Computed values

We ran ωB97M-V//ωB97X-D3(BJ) on the gas-phase dissociative electron attachment e⁻ + C2F5CN → CF2CN⁻ + CF3 (parent molecule: pentafluoropropionitrile) (remark: not checked against measurements) and found that its minimum energy thermochemically required for the reaction at 0 K is 1.75 eV. We ran PBE0-D3(BJ)//ωB97X-D3(BJ) on the gas-phase dissociative ionization e⁻ + CF3CH2CHF2 → CHF2CH2CF2⁺ + F + 2 e⁻ (parent molecule: 1,1,1,3,3-pentafluoropropane) and found that its minimum energy thermochemically required for the reaction at 0 K is 13.23 eV.